Computed values

We ran r²SCAN+rVV10 on gallium(III) telluride (Cc, no. 9) and found that its formation energy from the elements is -0.4 eV per atom. In experiments on Ga2Te3 (α, F-43m), the formation enthalpy is -239 kJ/mol, or -0.495 eV/atom.
When a carbon interstitial in cobalt carbodiimide (P6_3/mmc, no. 194) is calculated with r²SCAN (remark: with the framework broken), the binding energy for single-C insertion is -4.43 eV.
We ran r²SCAN on geikielite (MgTiO3) (R-3) and found that its CB to CB+1 separation ΔE at the CBM k-point is 0.26 eV, its minimum splitting between the top two valence bands near the VBM is 0.00 eV, its lowest hole effective mass in any crystal direction is 3.81 m₀, its largest principal effective mass of holes is 5.10 m₀, its abs(Ev↑ − Ev↓) is 0.00 eV and its vertical energy spacing from the valence band edge to the next band below is 0.27 eV.
We ran r²SCAN on Hf3TiN2 (Amm2, no. 38) and found that its net spin moment is 0.0 Bohr magnetons per atom.
We ran HSE on LaAg(CO3)2 (Pmc2_1, no. 26) and found that its net spin moment is 0.0 Bohr magnetons per atom.
When Ag18Bi5WSe18 (P3, no. 143) is calculated with r²SCAN+rVV10, the net spin moment is 0.0 Bohr magnetons per atom.
When NiOsSb6(100) surface (C2/m, no. 12) (nonmagnetic calculation) is calculated with GGA-PBEsol, the surface energy σ is 0.9 J m⁻².
When Sm2C2Te (C2/c, no. 15) is calculated with r²SCAN, the mass density is 6.99 g/cm³, the signed distance to the hull of all other phases (positive above) is -59 meV/atom and the density of states at the Fermi energy is 0.22 per eV per atom.